First-principles data

At the r2SCAN level, V5Se2S6 (C2/m, monoclinic) shows an effective mass of holes at 16° to the ab-plane normal of 0.79 m_0, an effective hole mass along a direction 16° from the a axis of 4.8 m_0 and an effective mass of holes in the b direction of 5.8 m_0.
At the r²SCAN+rVV10 level, CsNaZnTe2 (C2/c) shows an effective electron mass in the c direction of 0.32 m_0, a me* (⊥ bc) of 0.39 m_0 and an electron effective mass along the b axis of 0.55 m_0.